First-principles data

According to PBEsol, RuAl (CsCl-type) Σ7(321)[-111] STGB with Ti substituted for Al (1.0 solute atoms per nm²) (remark: not checked against measurements; the solute's site lies off the boundary plane) has a segregation energy relative to the equivalent site in bulk RuAl (negative if bound), most stable site of 0.05 eV.